DFT results

Task: estimate the HSE06+BSE result for Ga₂ZnGeN₄ (I4̄2m).
Answer: refractive index at 589 nm with excitons 2.406

Task: estimate the G0W0+BSE result for NbBiBa₂O₆ (C2/m).
Answer: refractive index at 589 nm with excitons 2.581

Task: estimate the HSE06+BSE result for Al₂MgSe₄ (I4̄2m).
Answer: refractive index at 589 nm with excitons 2.583

Q: What does G0W0+BSE give for GaAl4N5 (Immm) (at 9 GPa)?
A: The refractive index at 589 nm with excitons is 2.296.

Q: What does HSE06+BSE give for Ca₂SnO₄ (calcium orthostannate) (Pbam) (under biaxial strain of +3% in the (001) plane)?
A: The refractive index at 589 nm with excitons is 2.030.

Task: estimate the HSE06+BSE result for SrZrO3 (C2/m).
Answer: refractive index at 589 nm with excitons 2.056

Q: What does HSE06+BSE give for ZnS (zinc sulfide) (Pmmn)?
A: The refractive index at 589 nm with excitons is 2.517.
Experiment gives ZnS (phase not stated) a refractive index of 2.356 (Ag-activated).

Task: estimate the G0W0+BSE result for Mg₂SiO₄ (magnesium orthosilicate) (P3̄m1) (under biaxial strain of +1.5% in the (0001) plane).
Answer: refractive index at 589 nm with excitons 1.667
Experiment gives unstrained Mg2SiO4 (olivine) a refractive index of 1.651 (at 589 nm, mean index).

Task: estimate the HSE06+BSE result for CdCN₂ (cadmium cyanamide) (R3̄m).
Answer: refractive index at 589 nm with excitons 2.171

Task: estimate the HSE06+BSE result for PbClI (P3m1) (same cell size and shape as CaClI).
Answer: refractive index at 589 nm with excitons 2.724

Task: estimate the G0W0+BSE result for SnZrO₄ (Cmmm) (8 GPa).
Answer: refractive index at 589 nm with excitons 2.061

Task: estimate the HSE06+BSE result for Zn₂SiO₄ (zinc silicate) (I4̄2d) (3 GPa).
Answer: refractive index at 589 nm with excitons 1.837
In experiments on Zn2SiO4 (willemite) at ambient pressure, the refractive index is 1.691 (natural mineral).

Task: estimate the HSE06+BSE result for AlB4N5 (I-4) (+4.5% biaxial strain in the (001) plane, other dimensions held).
Answer: refractive index at 589 nm with excitons 2.167

Q: What does HSE06+BSE give for AlMg₂NaS₄ (I4̄2m)?
A: The refractive index at 589 nm with excitons is 2.246.

Q: What does HSE06+BSE give for AlRbS₂ (C2/c)?
A: The refractive index at 589 nm with excitons is 2.064.

Task: estimate the HSE06+BSE result for rock-salt zinc oxide (-1.5% strain along [111], no Poisson relaxation).
Answer: refractive index at 589 nm with excitons 2.197
Experiment gives unstrained ZnO (wurtzite, P63mc) a refractive index of 2.029 (300 K, one of two principal indices).

Q: What does HSE06+BSE give for Ga2Al3N5 (Imm2) (at 15 GPa)?
A: The refractive index at 589 nm with excitons is 2.265.

Q: What does HSE06+BSE give for ordered Na₀.₅Cs₀.₅CaCl₃ (R3)?
A: The refractive index at 589 nm with excitons is 1.813.

Q: What does HSE06+BSE give for MgO (P42/mnm)?
A: The refractive index at 589 nm with excitons is 1.812.
In experiments on MgO (Fm-3m), the refractive index is 1.74 (mean index).

Task: estimate the G0W0+BSE result for AlN (F-43m) (+3% uniaxial strain along [001]).
Answer: refractive index at 589 nm with excitons 2.187
In experiments on unstrained AlN (wurtzite, P63mc), the refractive index is 2.1 (at 555 nm, 300 K).

Q: What does HSE06+BSE give for LaCuS2 (P3m1) (at 3 GPa)?
A: The refractive index at 589 nm with excitons is 3.284.

Task: estimate the HSE06+BSE result for Be₄Si₃CN₈ (C2) (-1.2% axial strain in the [001] direction).
Answer: refractive index at 589 nm with excitons 2.176

Task: estimate the HSE06+BSE result for AlB₂N₃ (Imm2) (under biaxial strain of +1% in the (010) plane).
Answer: refractive index at 589 nm with excitons 2.205

Task: estimate the G0W0+BSE result for GeSiO4 (I41md) (+2% uniaxial strain along [110]).
Answer: refractive index at 589 nm with excitons 1.905